Computed values

* O diffusion along the Σ7 (21-30)[0001] symmetric tilt grain boundary in hcp Ru: RPBE (remark: the same calculation in r2SCAN missed its lab check) activation enthalpy of diffusion in the [0001] direction, including any defect formation enthalpy 0.67 eV, activation enthalpy of diffusion in the [4-510] direction, including any defect formation enthalpy 2.13 eV, activation energy in the easiest direction minus the bulk value -0.31 eV, Ea,gb(min) − Ea,bulk + ΔE_seg -2.22 eV